DFT results

Formula  Space group  Case  Functional  Remark  Result
Li2GeO3  Cmc21  -  PBE  -  effective mass of electrons 0.53 m₀
Hf₃TiB₄ (hafnium titanium boride)  Cmmm  at 6 GPa  PBE  -  density of states within about 0.2 eV of the Fermi energy 0.511 states/eV per atom
PtLiSb₃ (platinum lithium antimonide)  I4mm  -  LDA  -  density of states within about 0.2 eV of the Fermi energy 0.492 states/eV per atom
PbSi2N4  Pm  -  PBE  doubtful  hole eff. mass (directional harmonic avg.) 1.990 m₀